Calculated properties

Formula  Space group  Theory  Result  observed
La2HCl3  No. 12  r2SCAN+rVV10 shifted to the HSE06 gap  refractive index at 589 nm (along b) 2.22; refractive index at 589 nm (along a) 1.95; refractive index at 589 nm (perpendicular to the ab plane) 2.38  -
C6H20N3O8P  No. 4  r2SCAN+rVV10 shifted to the HSE06 gap  refractive index at 589 nm (along b) 1.53; refractive index at 589 nm (at 6° from a) 1.61; refractive index at 589 nm (nearly perpendicular to the ab plane) 1.64  -
AuPuF6  No. 2  r2SCAN shifted to the HSE06 gap  refractive index at 589 nm (at 23° from b) 1.77; refractive index at 589 nm (at 52° from a) 1.91; refractive index at 589 nm (at 22° from c) 2.12  -
SrGa2O(BO3)2  No. 155  r2SCAN shifted to the HSE06 gap  refractive index at 589 nm (across c) 1.59; refractive index at 589 nm (along c) 1.57  -
C16H12BF4FeNO2  P-1  r2SCAN+rVV10 shifted to the HSE06 gap  refractive index at 589 nm (at 41° from b) 1.76; refractive index at 589 nm (at 43° from a) 1.84; refractive index at 589 nm (at 48° from a) 1.92  -
Cm(OH)2F  P21/m  r2SCAN shifted to the HSE06 gap  refractive index at 589 nm (at 7° from a) 1.75; refractive index at 589 nm (nearly perpendicular to the ab plane) 1.75; refractive index at 589 nm (at 3° from b) 1.76  -
SrICl  No. 11  r2SCAN shifted to the HSE06 gap + spin-orbit coupling  refractive index at 589 nm (nearly perpendicular to the ab plane) 1.84; refractive index at 589 nm (along b) 1.84; refractive index at 589 nm (at 4° from a) 1.88  -
Mg2InVN4  No. 31  r2SCAN shifted to the HSE06 gap  refractive index at 589 nm (along a) 2.56; refractive index at 589 nm (along b) 2.42; refractive index at 589 nm (along c) 2.54  -
Cs2CeCl4F2  No. 12  r2SCAN+rVV10 shifted to the HSE06 gap  refractive index at 589 nm (at 49° from c) 1.66; refractive index at 589 nm (at 39° from a) 1.78; refractive index at 589 nm (along b) 1.80  -
Ca4N2Se  Cmcm  r2SCAN shifted to the HSE06 gap  refractive index at 589 nm (along a) 2.69; refractive index at 589 nm (along b) 2.70; refractive index at 589 nm (along c) 2.71  -
Na4ThSe4  No. 12  r2SCAN+rVV10 shifted to the HSE06 gap  refractive index at 589 nm (at 25° from c) 2.19; refractive index at 589 nm (along b) 2.29; refractive index at 589 nm (at 58° from a) 2.30  -
La2MnScS6  No. 14  r2SCAN shifted to the HSE06 gap  refractive index at 589 nm (along a) 2.84; refractive index at 589 nm (perpendicular to the ab plane) 2.95; refractive index at 589 nm (along b) 3.04  -
Cs2UBr4F2  No. 12  r2SCAN+U shifted to the HSE06 gap  refractive index at 589 nm (at 48° from c) 1.64; refractive index at 589 nm (at 36° from a) 1.74; refractive index at 589 nm (along b) 1.75  -
Sr5Ca3Si4  No. 6  r2SCAN shifted to the HSE06 gap  refractive index at 589 nm (along b) 3.88; refractive index at 589 nm (at 37° from c) 4.53; refractive index at 589 nm (at 37° from a) 4.81  -
Mg8V5O16  P1  r2SCAN+U shifted to the HSE06 gap  refractive index at 589 nm (at 15° from a) 1.98; refractive index at 589 nm (at 53° from c) 2.02; refractive index at 589 nm (at 40° from c) 2.75  -
Sr2MgBiP  Cmc21  r2SCAN shifted to the HSE06 gap + spin-orbit coupling  refractive index at 589 nm (along a) 3.75; refractive index at 589 nm (along b) 3.76; refractive index at 589 nm (along c) 3.51  -
Cr2Ti7O17  P-1  r2SCAN+U shifted to the HSE06 gap  refractive index at 589 nm (at 22° from b) 2.41; refractive index at 589 nm (at 36° from c) 2.47; refractive index at 589 nm (at 56° from a) 2.58  -
LiPaO3  No. 62  r2SCAN shifted to the HSE06 gap  refractive index at 589 nm (along a) 2.37; refractive index at 589 nm (along b) 2.26; refractive index at 589 nm (along c) 2.26  -
Cr3Ti3Nb2O16  No. 1  r2SCAN+U shifted to the HSE06 gap  refractive index at 589 nm (at 10° from c) 2.29; refractive index at 589 nm (at 42° from a) 2.45; refractive index at 589 nm (at 11° from b) 2.78  -
Sr6N3H2I  P-3m1  r2SCAN shifted to the HSE06 gap  refractive index at 589 nm (across c) 2.34; refractive index at 589 nm (along c) 2.43  -
SrCuCrS3  No. 63  r2SCAN shifted to the HSE06 gap  refractive index at 589 nm (along a) 3.18; refractive index at 589 nm (along b) 2.67; refractive index at 589 nm (along c) 3.12  -
Ba(ClO3)2·H2O  No. 15  r2SCAN shifted to the HSE06 gap  refractive index at 589 nm (at 19° from a) 1.62; refractive index at 589 nm (along b) 1.64; refractive index at 589 nm (at 61° from c) 1.72  refractive index = 1.577 (monoclinic)
Ag3Bi3SnS8  No. 166  r2SCAN shifted to the HSE06 gap + spin-orbit coupling  refractive index at 589 nm (across c) 4.57; refractive index at 589 nm (along c) 4.41  -
PrH2Cl  No. 166  r2SCAN+rVV10 shifted to the HSE06 gap  refractive index at 589 nm (across c) 2.41; refractive index at 589 nm (along c) 2.11  -
KBr4  P-1  r2SCAN+rVV10 shifted to the HSE06 gap  refractive index at 589 nm (at 37° from a) 1.71; refractive index at 589 nm (at 29° from b) 2.79; refractive index at 589 nm (at 14° from c) 3.53  -
PdCr(NH3)4O4  No. 141  r2SCAN+rVV10 shifted to the HSE06 gap  refractive index at 589 nm (across c) 1.88; refractive index at 589 nm (along c) 1.81  -
BaGdCuTe2Se  No. 63  r2SCAN+rVV10 shifted to the HSE06 gap  refractive index at 589 nm (along a) 3.15; refractive index at 589 nm (along b) 3.18; refractive index at 589 nm (along c) 3.18  -
Cs5USe5  C2/m  r2SCAN+rVV10 shifted to the HSE06 gap  refractive index at 589 nm (along c) 2.32; refractive index at 589 nm (at 31° from b) 2.73; refractive index at 589 nm (at 39° from a) 2.73  -
NdSe2  No. 14  r2SCAN+rVV10 shifted to the HSE06 gap  refractive index at 589 nm (along a) 3.17; refractive index at 589 nm (along c) 4.94; refractive index at 589 nm (along b) 5.02  -
CdZn2AsI3  No. 6  r2SCAN+rVV10 shifted to the HSE06 gap  refractive index at 589 nm (nearly perpendicular to the bc plane) 2.52; refractive index at 589 nm (along b) 2.56; refractive index at 589 nm (at 8° from c) 2.59  -
MgN2I2  C2/m  r2SCAN shifted to the HSE06 gap + spin-orbit coupling  refractive index at 589 nm (at 21° from c) 1.83; refractive index at 589 nm (along b) 1.89; refractive index at 589 nm (at 13° from a) 1.93  -
ScCrO2Br2  No. 25  r2SCAN+U+rVV10 shifted to the HSE06 gap  refractive index at 589 nm (along a) 2.21; refractive index at 589 nm (along b) 2.02; refractive index at 589 nm (along c) 2.11  -